First-principles data

Calculations on dissociative electron capture by gaseous RuH2F2 to give RuHF2⁻ and atomic hydrogen with B2GP-PLYP-D3(BJ)//ωB97X-D3(BJ) (remark: not checked against measurements) yield a thermodynamic threshold (T = 0 K) of 0.40 eV.
With ωB97M-V//ωB97X-D3(BJ), we obtain for the gas-phase dissociative ionization e⁻ + SnCl4(NCMe) → SnCl4 + MeCN⁺ + 2 e⁻ (NCMe: acetonitrile) (remark: not checked against measurements) a thermodynamic threshold (T = 0 K) of 12.16 eV.